Relaxed structures from a DFT study of these cases:
- an O vacancy with added F near the interface of Al2SiO5 on GaN(0001)
- an O vacancy near the interface of Al2SiO5 on GaN(0001)

They can include metastable forms and reference structures, such as a clean host or a free molecule. Learned potentials proposed many of the starting structures, and made any amorphous part.

A periodic cell (Al30FGa75H4N75O76Si15, charge +1), relaxed in r2SCAN:
276
Lattice="11.4785 0 0 -0.4415 11.47 0 0.5053 -0.5656 23.5528" pbc="T T T"
N 3.597 0.955 0.048
N 11.193 4.795 0.014
N 0.469 1.679 0.108
N 2.709 3.986 0.114
N 8.081 5.569 0.066
N 10.326 7.868 0.087
N 1.026 10.159 0.053
N 9.403 10.89 0.061
N 7.217 8.607 0.192
N 4.963 6.29 0.342
Ga 8.49 0.755 0.47
Ga 5.403 1.495 0.489
Ga 7.582 3.738 0.524
Ga 9.878 6.04 0.648
Ga 6.751 6.843 0.645
Ga 3.625 7.62 0.558
Ga 5.887 9.889 0.56
Ga 2.826 10.611 0.626
Ga 2.241 2.212 0.711
Ga 10.697 3.035 0.66
Ga 4.483 4.471 0.674
Ga 1.443 5.324 0.662
Ga 0.62 8.362 0.685
Ga 8.949 9.106 0.677
Ga -0.319 11.395 0.731
N 8.481 0.709 2.461
N 5.407 1.456 2.478
N 7.604 3.755 2.507
N 5.851 9.906 2.542
N 2.297 2.206 2.635
N 10.694 3.002 2.604
N 4.506 4.498 2.628
N 1.437 5.313 2.608
N 9.824 6.061 2.591
N 6.727 6.822 2.625
N 3.624 7.597 2.563
N 0.574 8.351 2.608
N 8.958 9.119 2.621
N 2.767 10.637 2.575
N -0.338 11.387 2.646
Ga 6.731 0.213 3.172
Ga 3.656 0.946 3.213
Ga 8.917 2.482 3.174
Ga 5.853 3.227 3.182
Ga 2.736 4.001 3.236
Ga 11.145 4.784 3.229
Ga 8.058 5.52 3.199
Ga 4.94 6.301 3.2
Ga 10.277 7.84 3.237
Ga 7.171 8.627 3.201
Ga 4.094 9.375 3.205
Ga 9.354 10.918 3.219
Ga 0.528 1.714 3.257
Ga 1.883 7.078 3.256
Ga 1.01 10.133 3.256
N 6.724 0.191 5.131
N 8.922 2.472 5.13
N 5.836 3.233 5.138
N 8.041 5.533 5.15
N 3.636 0.94 5.169
N 0.536 1.705 5.199
N 2.739 3.995 5.181
N 11.14 4.771 5.171
N 4.944 6.299 5.151
N 1.871 7.072 5.191
N 10.266 7.842 5.179
N 7.158 8.602 5.153
N 4.077 9.359 5.161
N 0.991 10.131 5.195
N 9.36 10.902 5.165
Ga 11.57 -0.08 5.829
Ga 8.481 0.7 5.8
Ga 5.398 1.456 5.794
Ga 2.307 2.211 5.825
Ga 10.683 2.983 5.794
Ga 7.599 3.739 5.778
Ga 4.51 4.513 5.788
Ga 1.428 5.281 5.81
Ga 9.816 6.051 5.783
Ga 6.706 6.813 5.781
Ga 3.64 7.576 5.816
Ga 0.553 8.351 5.834
Ga 8.924 9.112 5.798
Ga 5.838 9.878 5.798
Ga 2.755 10.629 5.833
N 8.483 0.692 7.747
N 5.388 1.456 7.74
N 10.685 2.973 7.743
N 7.595 3.733 7.726
N 4.493 4.51 7.738
N 1.427 5.279 7.747
N 9.816 6.046 7.721
N 6.693 6.804 7.726
N 8.916 9.103 7.744
N 5.827 9.87 7.748
N 11.557 -0.093 7.786
N 2.299 2.202 7.788
N 3.631 7.562 7.753
N 0.554 8.354 7.78
N 2.742 10.612 7.792
Ga 11.141 4.761 8.349
Ga 8.037 5.535 8.312
Ga 6.717 0.188 8.378
Ga 3.64 0.923 8.406
Ga 0.516 1.693 8.399
Ga 8.925 2.471 8.39
Ga 5.817 3.248 8.367
Ga 2.735 4.005 8.402
Ga 4.933 6.283 8.411
Ga 1.871 7.058 8.407
Ga 10.255 7.836 8.364
Ga 7.151 8.583 8.38
Ga 4.074 9.323 8.425
Ga 9.339 10.876 8.419
Ga 0.971 10.133 8.46
N 8.05 5.54 10.233
N 6.712 0.202 10.315
N 5.804 3.261 10.311
N 11.146 4.752 10.283
N 1.861 7.051 10.338
N 10.268 7.833 10.298
N 7.139 8.564 10.32
N 3.646 0.907 10.373
N 0.499 1.679 10.364
N 8.928 2.479 10.356
N 2.708 3.996 10.368
N 4.917 6.259 10.368
N 4.075 9.286 10.367
N 9.297 10.866 10.38
N 0.949 10.155 10.465
Ga 9.819 6.047 10.815
Ga 5.411 1.464 10.935
Ga 2.288 2.186 10.885
Ga 7.583 3.792 10.865
Ga 6.701 6.773 10.896
Ga 5.834 9.863 10.948
Ga 11.464 -0.079 11.044
Ga 8.448 0.7 11.001
Ga 10.692 3.007 10.959
Ga 4.474 4.5 11.022
Ga 1.39 5.292 10.992
Ga 0.542 8.316 10.955
Ga 8.896 9.041 11.021
Ga 2.784 10.573 11.028
Ga 3.607 7.521 11.116
H 9.038 8.906 12.539
O 9.793 5.757 12.639
O 2.276 1.93 12.748
O 7.576 3.819 12.724
O 6.84 6.403 12.682
O 6.057 10.19 12.692
O 5.506 1.8 12.803
O 11.117 3.136 12.834
O 0.789 8.154 12.788
O 3.17 10.275 12.791
O 11.038 0.328 12.903
O 8.355 1.002 12.9
O 4.124 4.108 12.86
O 1.089 5.439 12.866
O 3.478 7.072 12.886
Al 0.595 1.742 13.447
Al 7.154 2.238 13.435
Al 11.017 4.794 13.543
Al 8.235 5.429 13.472
Al 3.892 2.159 13.581
Al 2.049 6.655 13.778
Al 9.509 0.108 13.983
Si 0.419 8.816 14.216
Si 6.408 9.991 14.22
Al 6.306 6.952 14.301
O 8.096 10.034 14.326
O 1.123 10.286 14.331
Si 2.719 10.671 14.251
Si 4.189 4.713 14.383
O 3.781 0.683 14.594
O 9.195 4.417 14.612
O 8.079 6.896 14.681
O 10.391 8.822 14.658
O 5.494 5.502 14.815
O 5.939 8.55 14.756
O 2.887 5.502 15.027
O 0.868 1.677 15.092
O 7.232 2.368 15.121
O 3.957 3.2 15.069
O 1.132 7.6 15.12
Al 8.746 8.498 15.063
O 6.365 -0.33 15.212
O 11.397 5.199 15.321
O 9.86 0.683 15.567
O 3.293 10.071 15.691
Si 9.948 4.668 15.993
Al 4.98 0.008 16.136
Al 0.884 0.711 16.457
Al 0.121 6.738 16.482
Si 6.7 2.436 16.597
O 5.216 1.695 16.774
Al 3.43 2.504 16.753
O 9.753 6.084 16.815
O 8.591 8.677 16.783
O 9.971 3.346 16.877
O 1.815 3.504 16.866
Al 2.753 5.095 16.855
O 0.623 10.471 16.877
O 2.64 0.874 17.005
Al 9.537 1.617 16.965
O 6.65 3.915 17.192
Al 2.511 10.535 17.277
O 3.906 6.635 17.431
O 1.505 6.204 17.451
O 7.79 1.626 17.59
O 6.753 6.862 17.559
O 11.129 8.049 17.593
O 3.988 3.98 17.674
O 11.302 1.366 17.88
O 4.166 10.81 17.892
Al 8.51 6.785 17.981
Si 0.354 9.369 18.07
Si 8.216 9.579 18.073
O 6.696 9.995 18.137
Al 0.799 3 18.195
Si 5.315 6.949 18.222
O 2.011 9.039 18.196
O 9.053 10.963 18.314
Al 2.519 7.341 18.415
Al 5.525 4.092 18.488
Al 5.232 9.948 18.976
O 11.402 4.198 19.09
O 4.785 8.236 19.084
O 8.483 8.27 19.127
F 1.967 2.263 19.18
O 8.883 5.395 19.163
Al 10.797 0.146 19.271
O 5.391 5.674 19.317
O 11.344 10.206 19.323
Al 7.588 1.96 19.44
O 9.246 2.643 19.439
Si 9.856 4.193 19.573
O 6.145 2.956 19.662
O 2.241 6.984 20.038
O 7.504 0.433 20.286
O 5.461 10.077 20.845
O 10.711 0.981 20.892
Al 8.127 8.148 20.884
Al 5.629 6.086 21.022
O 10.206 3.953 21.238
O 6.49 7.572 21.214
O 2.47 4.752 21.312
O 2.977 9.185 21.331
O 1.755 -0.298 21.36
O 7.724 2.575 21.383
O 9.489 7.207 21.362
O 8.131 9.815 21.353
Si 6.87 10.805 21.429
Al 9.468 2.278 21.487
O 4.588 2.438 21.461
O 1.371 2.671 21.538
O 0.486 6.098 21.517
Si 2.456 6.373 21.507
O 0.294 8.674 21.467
Si 6.135 3.025 21.583
O 4.132 6.803 21.586
Al 4.622 8.6 21.585
Al 0.502 4.284 21.652
O 6.146 4.644 21.707
Al 0.816 1.052 21.794
Al 3.079 3.194 21.809
Si 1.55 9.664 21.831
Si 10.97 7.335 21.9
H 4.044 0.411 22.581
H 8.599 5.062 22.599
H 9.909 10.248 22.594
N 7.207 -0.341 23.218
N 9.49 1.968 23.4
N 2.364 6.557 23.397
N 6.296 2.714 23.467
N 4.66 8.814 23.497

A periodic cell (Al30FGa75H4N75O76Si15, charge -1), relaxed in r2SCAN:
276
Lattice="11.4785 0 0 -0.4415 11.47 0 0.5053 -0.5656 23.5528" pbc="T T T"
N 3.57 0.928 0.031
N 11.15 4.768 0.002
N 7.222 8.613 0.03
N 0.441 1.644 0.119
N 2.681 3.966 0.068
N 8.058 5.564 0.077
N 10.268 7.86 0.077
N 0.983 10.132 0.056
N 9.365 10.877 0.081
Ga 8.445 0.738 0.484
Ga 5.368 1.502 0.49
Ga 7.558 3.74 0.533
Ga 3.62 7.535 0.527
Ga 4.488 4.515 0.562
Ga 1.406 5.296 0.626
Ga 9.849 6.027 0.633
Ga 6.676 6.835 0.61
Ga 5.834 9.838 0.551
Ga 2.806 10.559 0.592
Ga 2.223 2.201 0.684
Ga 10.672 3.015 0.652
Ga 0.578 8.328 0.661
Ga 8.913 9.09 0.719
Ga -0.347 11.365 0.743
N 8.458 0.696 2.475
N 5.382 1.451 2.476
N 7.584 3.748 2.509
N 4.496 4.503 2.544
N 3.603 7.567 2.53
N 5.833 9.887 2.523
N 2.281 2.197 2.615
N 10.674 2.987 2.603
N 1.416 5.298 2.583
N 9.806 6.052 2.587
N 6.707 6.817 2.574
N 0.55 8.335 2.596
N 8.93 9.108 2.638
N 2.746 10.623 2.558
N -0.36 11.374 2.657
Ga 6.702 0.194 3.161
Ga 3.632 0.931 3.194
Ga 0.515 1.706 3.246
Ga 8.895 2.475 3.169
Ga 5.819 3.235 3.153
Ga 2.74 4.001 3.19
Ga 11.129 4.775 3.212
Ga 8.026 5.532 3.179
Ga 4.931 6.292 3.161
Ga 1.874 7.064 3.23
Ga 10.259 7.828 3.234
Ga 7.14 8.599 3.198
Ga 4.068 9.344 3.172
Ga 0.995 10.116 3.242
Ga 9.331 10.905 3.226
N 6.709 0.19 5.126
N 8.91 2.47 5.128
N 5.821 3.237 5.117
N 8.033 5.532 5.138
N 4.934 6.296 5.125
N 4.061 9.356 5.14
N 3.621 0.937 5.156
N 0.528 1.702 5.196
N 2.733 3.994 5.151
N 11.132 4.766 5.159
N 1.858 7.068 5.175
N 10.257 7.84 5.18
N 7.144 8.601 5.152
N 0.98 10.127 5.189
N 9.351 10.9 5.172
Ga 11.563 -0.084 5.827
Ga 8.469 0.699 5.793
Ga 5.382 1.462 5.775
Ga 2.301 2.215 5.811
Ga 10.674 2.983 5.782
Ga 7.585 3.743 5.761
Ga 4.499 4.516 5.767
Ga 1.422 5.277 5.788
Ga 9.805 6.045 5.77
Ga 6.694 6.808 5.761
Ga 3.631 7.572 5.792
Ga 0.548 8.347 5.826
Ga 8.911 9.109 5.79
Ga 5.819 9.875 5.783
Ga 2.748 10.625 5.819
N 8.486 0.697 7.741
N 5.375 1.469 7.725
N 10.682 2.981 7.732
N 7.59 3.739 7.713
N 4.491 4.519 7.721
N 1.425 5.282 7.731
N 9.82 6.048 7.711
N 6.691 6.808 7.71
N 3.63 7.568 7.739
N 8.918 9.107 7.74
N 5.817 9.879 7.737
N 11.558 -0.091 7.792
N 2.297 2.211 7.783
N 0.562 8.364 7.777
N 2.74 10.621 7.785
Ga 6.709 0.203 8.349
Ga 11.144 4.766 8.346
Ga 8.039 5.542 8.297
Ga 10.263 7.839 8.35
Ga 3.635 0.928 8.412
Ga 0.511 1.703 8.392
Ga 8.922 2.481 8.378
Ga 5.812 3.258 8.357
Ga 2.737 4.019 8.393
Ga 4.933 6.29 8.396
Ga 1.875 7.058 8.397
Ga 7.145 8.59 8.356
Ga 4.064 9.33 8.421
Ga 9.338 10.879 8.425
Ga 0.981 10.143 8.472
N 8.062 5.559 10.219
N 6.71 0.232 10.274
N 8.931 2.496 10.339
N 5.806 3.279 10.302
N 11.156 4.761 10.284
N 1.873 7.05 10.329
N 10.293 7.839 10.278
N 7.139 8.58 10.292
N 3.641 0.918 10.385
N 0.493 1.7 10.352
N 2.722 4.025 10.358
N 4.93 6.272 10.353
N 4.07 9.295 10.367
N 9.302 10.871 10.4
N 0.974 10.176 10.485
Ga 9.831 6.06 10.813
Ga 5.41 1.48 10.935
Ga 2.282 2.217 10.867
Ga 7.588 3.811 10.853
Ga 6.711 6.791 10.878
Ga 0.564 8.328 10.947
Ga 5.838 9.886 10.902
Ga 8.438 0.718 10.989
Ga 10.686 3.022 10.972
Ga 4.485 4.521 11.032
Ga 1.396 5.3 11.009
Ga 8.902 9.033 11.006
Ga 11.48 -0.057 11.053
Ga 3.617 7.524 11.113
Ga 2.814 10.584 11.109
H 9.024 8.716 12.493
O 9.805 5.771 12.639
O 6.092 10.336 12.607
O 2.24 2.127 12.719
O 7.578 3.866 12.707
O 6.86 6.448 12.666
O 5.497 1.838 12.79
O 0.907 8.172 12.753
O 11.094 0.376 12.903
O 8.376 1.093 12.866
O 11.072 3.164 12.853
O 4.172 4.167 12.891
O 1.101 5.426 12.9
O 3.52 7.037 12.875
O 3.336 10.306 12.851
Al 7.143 2.285 13.424
Al 0.62 1.81 13.469
Al 8.238 5.473 13.47
Al 3.881 2.243 13.572
Al 11 4.815 13.582
Al 2.117 6.608 13.799
Al 9.54 0.199 13.945
Si 6.493 10.086 14.112
O 8.18 10.099 14.085
Si 0.554 8.816 14.193
Al 6.367 7.043 14.284
Si 2.902 10.75 14.329
Si 4.298 4.754 14.428
O 1.344 10.206 14.406
O 3.518 0.842 14.514
O 10.502 8.878 14.529
O 8.138 7.003 14.636
O 5.975 8.655 14.634
O 9.153 4.483 14.65
O 5.591 5.581 14.822
Al 8.849 8.612 14.918
O 6.496 -0.256 15.149
O 0.808 1.75 15.127
O 7.207 2.474 15.095
O 4.112 3.237 15.1
O 2.985 5.517 15.087
O 1.183 7.551 15.09
O 11.338 5.233 15.366
O 9.801 0.763 15.534
O 3.577 10.254 15.799
Si 9.87 4.731 16.058
Al 1.002 0.805 16.492
Al 0.149 6.739 16.464
O 8.626 9.163 16.501
Al 5.63 -0.351 16.641
Si 6.72 2.446 16.586
O 5.332 1.553 16.817
Al 3.609 2.459 16.754
O 0.725 10.558 16.839
O 9.908 3.399 16.932
O 1.901 3.511 16.929
Al 2.841 5.087 16.942
O 9.682 6.133 16.899
Al 9.572 1.645 16.971
O 2.686 0.957 17.116
O 6.697 3.901 17.234
Al 2.652 10.652 17.319
O 1.525 6.193 17.438
O 7.811 1.579 17.52
O 11.188 8.118 17.456
O 4.107 3.961 17.693
O 3.928 6.654 17.674
O 6.721 6.773 17.712
O 6.526 10.119 17.769
O 11.366 1.397 17.911
Si 8.146 9.681 17.907
Si 0.41 9.425 17.973
Al 8.452 6.72 18.201
O 2.056 9.079 18.155
O 4.198 10.833 18.18
Al 0.937 2.991 18.289
O 9.348 -0.369 18.376
Al 2.45 7.357 18.446
Si 5.343 6.923 18.517
Al 5.624 4.114 18.583
O 8.406 8.395 18.89
O 11.405 4.065 19.218
O 8.895 5.295 19.231
Al 5.416 10.091 19.209
O 11.316 10.208 19.227
Al 10.764 0.133 19.251
F 2.155 2.372 19.293
O 4.964 8.32 19.282
Al 7.557 1.707 19.364
O 9.191 2.512 19.454
O 6.221 2.821 19.628
Si 9.817 4.057 19.601
O 5.404 5.61 19.55
O 7.035 0.088 19.963
O 2.059 6.992 20.043
O 10.679 0.89 20.916
O 5.322 10.028 21.087
O 7.659 1.965 21.339
O 10.097 3.833 21.274
O 2.304 4.725 21.278
O 9.381 7.293 21.317
O 8.014 9.867 21.342
O 1.745 -0.345 21.352
O 4.596 2.625 21.405
O 6.334 7.498 21.353
O 2.91 9.055 21.369
Al 9.432 2.152 21.512
O 1.298 2.614 21.55
Si 6.231 2.931 21.486
O 6.684 4.478 21.498
Al 5.65 5.873 21.495
O 0.3 6.052 21.493
Si 2.388 6.35 21.479
O 4.029 6.678 21.498
Al 4.59 8.436 21.519
O 0.209 8.672 21.471
Si 6.726 10.812 21.473
Al 0.414 4.247 21.614
Al 7.917 8.144 21.663
Al 0.788 0.987 21.81
Al 3.007 3.191 21.75
Si 1.506 9.607 21.83
Si 10.864 7.331 21.873
H 4.02 0.361 22.564
H 8.545 5.011 22.608
H 9.887 10.233 22.614
N 7.16 -0.336 23.253
N 9.458 1.944 23.422
N 6.303 2.693 23.412
N 2.303 6.521 23.371
N 5.458 5.718 23.525
N 4.614 8.74 23.494

A periodic cell (Al30FGa75H4N75O76Si15, net moment 1 μB), relaxed in r2SCAN:
276
Lattice="11.4785 0 0 -0.4415 11.47 0 0.5053 -0.5656 23.5528" pbc="T T T"
N 11.197 4.768 0.028
N 7.262 8.615 0.038
N 3.625 0.92 0.066
N 2.742 3.99 0.149
N 8.092 5.559 0.078
N 10.299 7.847 0.094
N 1.043 10.07 0.134
N 9.426 10.883 0.064
N 0.557 1.701 0.356
Ga 8.494 0.733 0.479
Ga 5.427 1.494 0.509
Ga 7.595 3.735 0.537
Ga 3.658 7.541 0.543
Ga 10.681 3.035 0.645
Ga 4.556 4.539 0.611
Ga 6.717 6.84 0.624
Ga 5.872 9.839 0.555
Ga 2.86 10.55 0.633
Ga 1.445 5.303 0.684
Ga 9.874 6.025 0.654
Ga 0.606 8.287 0.711
Ga 8.955 9.098 0.722
Ga -0.288 11.344 0.71
Ga 2.36 2.219 0.768
N 8.499 0.693 2.468
N 5.427 1.449 2.49
N 7.625 3.745 2.51
N 3.637 7.566 2.544
N 5.87 9.884 2.527
N 10.712 2.984 2.603
N 4.543 4.51 2.577
N 1.452 5.298 2.622
N 9.84 6.046 2.599
N 6.747 6.818 2.582
N 0.581 8.322 2.632
N 8.97 9.109 2.639
N 2.789 10.622 2.586
N -0.318 11.378 2.643
N 2.345 2.203 2.68
Ga 6.745 0.188 3.167
Ga 3.688 0.92 3.231
Ga 8.928 2.468 3.174
Ga 5.863 3.233 3.17
Ga 2.788 4.014 3.233
Ga 11.162 4.774 3.232
Ga 8.059 5.529 3.191
Ga 4.973 6.302 3.184
Ga 7.179 8.601 3.205
Ga 4.11 9.34 3.192
Ga 1.031 10.114 3.25
Ga 9.373 10.906 3.225
Ga 0.558 1.703 3.257
Ga 1.913 7.066 3.264
Ga 10.287 7.824 3.254
N 6.742 0.186 5.13
N 8.942 2.469 5.129
N 5.854 3.234 5.127
N 8.062 5.53 5.146
N 4.967 6.299 5.14
N 3.656 0.932 5.179
N 0.559 1.7 5.202
N 2.765 3.998 5.18
N 11.161 4.765 5.172
N 1.89 7.067 5.201
N 10.283 7.835 5.193
N 7.176 8.6 5.157
N 4.093 9.353 5.152
N 1.009 10.126 5.194
N 9.384 10.896 5.17
Ga 11.592 -0.085 5.832
Ga 8.502 0.695 5.791
Ga 5.417 1.46 5.785
Ga 2.333 2.213 5.821
Ga 10.705 2.981 5.789
Ga 7.615 3.742 5.768
Ga 4.535 4.518 5.781
Ga 1.449 5.278 5.811
Ga 9.831 6.041 5.783
Ga 6.726 6.809 5.774
Ga 3.664 7.573 5.81
Ga 0.573 8.347 5.837
Ga 8.94 9.107 5.799
Ga 5.85 9.872 5.791
Ga 2.776 10.619 5.831
N 8.508 0.694 7.737
N 5.394 1.467 7.728
N 10.708 2.984 7.734
N 7.611 3.74 7.717
N 4.516 4.519 7.728
N 9.84 6.044 7.721
N 6.714 6.807 7.722
N 3.655 7.569 7.75
N 8.939 9.099 7.749
N 5.838 9.874 7.741
N 11.578 -0.092 7.794
N 2.319 2.208 7.787
N 1.446 5.282 7.752
N 0.579 8.362 7.785
N 2.76 10.617 7.79
Ga 6.727 0.201 8.339
Ga 8.06 5.541 8.306
Ga 3.653 0.923 8.414
Ga 0.533 1.702 8.389
Ga 8.946 2.481 8.364
Ga 5.831 3.254 8.361
Ga 2.765 4.012 8.394
Ga 11.162 4.766 8.358
Ga 4.953 6.287 8.403
Ga 1.9 7.065 8.399
Ga 10.284 7.83 8.362
Ga 7.164 8.589 8.366
Ga 4.083 9.332 8.432
Ga 9.358 10.873 8.418
Ga 1.001 10.141 8.473
N 8.074 5.557 10.229
N 6.714 0.231 10.256
N 0.505 1.7 10.348
N 8.951 2.5 10.318
N 5.814 3.271 10.302
N 11.171 4.764 10.304
N 1.899 7.062 10.331
N 10.312 7.819 10.295
N 7.147 8.58 10.308
N 3.644 0.912 10.385
N 2.746 4.013 10.359
N 4.936 6.266 10.355
N 4.078 9.301 10.379
N 9.309 10.862 10.391
N 0.983 10.173 10.48
Ga 7.598 3.799 10.838
Ga 9.832 6.048 10.843
Ga 8.44 0.725 10.936
Ga 5.41 1.47 10.931
Ga 2.292 2.21 10.871
Ga 6.714 6.787 10.877
Ga 0.583 8.329 10.949
Ga 5.847 9.895 10.903
Ga 11.49 -0.062 11.024
Ga 10.697 3.015 10.96
Ga 4.505 4.515 11.045
Ga 1.436 5.305 10.962
Ga 8.918 9.024 11.001
Ga 3.642 7.53 11.12
Ga 2.818 10.586 11.119
H 9.051 8.663 12.477
O 5.95 10.4 12.608
O 2.222 2.106 12.727
O 7.564 3.836 12.68
O 9.775 5.692 12.686
O 6.795 6.399 12.658
O 8.328 1.092 12.797
O 5.453 1.833 12.782
O 0.945 8.204 12.762
O 11.074 0.371 12.863
O 11.08 3.171 12.861
O 4.149 4.168 12.908
O 1.169 5.466 12.86
O 3.561 7.069 12.893
O 3.249 10.334 12.887
Al 7.106 2.273 13.401
Al 0.595 1.786 13.465
Al 11.118 4.845 13.475
Al 8.163 5.449 13.473
Al 3.859 2.245 13.581
Al 9.48 0.161 13.815
Al 2.138 6.669 13.79
O 8.099 10.08 13.97
Si 6.412 10.088 14.085
Si 0.528 8.836 14.193
Al 6.315 7.048 14.262
Si 4.257 4.768 14.443
Si 2.854 10.772 14.372
O 10.467 8.905 14.475
O 1.294 10.229 14.484
O 3.485 0.867 14.574
O 8.093 7.052 14.577
O 5.888 8.654 14.585
O 8.696 4.506 14.847
O 5.539 5.602 14.846
Al 8.805 8.638 14.83
O 0.769 1.735 15.129
O 7.08 2.412 15.075
O 4.065 3.25 15.122
O 2.929 5.518 15.097
O 1.139 7.55 15.079
O 6.457 -0.285 15.171
O 11.147 5.272 15.247
O 9.672 0.747 15.378
O 3.522 10.265 15.845
Si 9.697 4.79 16.003
Al 0.078 6.747 16.414
O 8.55 9.209 16.402
Al 1.026 0.809 16.496
Al 5.571 -0.368 16.649
Si 6.644 2.446 16.571
Al 3.594 2.415 16.728
O 5.277 1.529 16.836
O 10.034 3.407 16.8
Al 9.434 1.308 16.935
O 1.743 3.514 16.917
O 9.634 6.139 16.931
O 0.692 10.588 16.944
Al 2.745 5.044 16.958
O 2.67 0.968 17.175
O 6.574 3.895 17.23
O 1.438 6.184 17.419
O 11.122 8.133 17.367
Al 2.607 10.64 17.389
O 7.751 1.612 17.517
Al 11.651 3.235 17.59
O 11.179 1.404 17.678
O 3.97 3.89 17.749
O 3.871 6.624 17.699
O 6.683 6.789 17.751
Si 8.117 9.71 17.82
O 6.498 10.142 17.759
Si 0.336 9.387 17.999
O 9.368 -0.282 18.158
Al 8.413 6.757 18.224
O 1.982 9.047 18.203
O 4.166 10.811 18.221
Si 5.294 6.906 18.538
Al 2.388 7.322 18.453
Al 5.523 4.079 18.602
O 8.412 8.462 18.826
Al 10.838 0.163 19.102
O 11.304 4.068 19.078
Al 5.418 10.078 19.217
O 11.111 10.064 19.246
O 8.855 5.363 19.293
O 4.942 8.31 19.309
F 1.228 0.896 19.435
Al 7.522 1.74 19.374
O 9.104 2.609 19.469
O 6.159 2.807 19.648
Si 9.777 4.117 19.64
O 5.35 5.584 19.562
O 7.1 0.082 19.95
O 2.075 6.957 20.067
O 10.593 0.89 20.792
Al 0.874 0.994 21.103
O 5.358 10.038 21.086
O 10.171 3.82 21.274
O 2.328 4.695 21.328
O 9.417 7.305 21.32
O 6.365 7.491 21.345
O 8.049 9.854 21.344
O 7.647 1.961 21.354
O 2.935 9.104 21.366
Al 9.432 2.145 21.483
O 4.595 2.571 21.455
Si 6.229 2.919 21.519
O 6.675 4.465 21.503
Al 5.668 5.876 21.507
O 0.32 6.029 21.509
Si 2.413 6.331 21.507
O 4.045 6.686 21.524
Al 4.611 8.446 21.513
O 0.264 8.643 21.509
Si 6.773 10.811 21.466
O 1.384 2.559 21.582
O 1.686 -0.348 21.694
Al 0.456 4.24 21.68
Al 7.945 8.139 21.682
Al 3.064 3.203 21.881
Si 10.893 7.316 21.893
Si 1.538 9.565 21.93
H 4.056 0.364 22.6
H 8.579 5.017 22.61
H 9.944 10.245 22.597
N 7.209 -0.338 23.253
N 9.497 1.941 23.4
N 6.331 2.695 23.435
N 2.335 6.505 23.395
N 5.499 5.729 23.538
N 4.651 8.741 23.495
